{"compound": "FeCu12In3 intermetallic", "space_group": "P4/mmm", "system": "+4.5% [100] uniaxial strain, lateral dimensions fixed", "method": "r2SCAN", "calculated Eg [eV]": 0.00}
{"compound": "C10F8N2", "space_group": "P2_1/c", "method": "evGW0@r2SCAN", "calculated Eg [eV]": 5.99}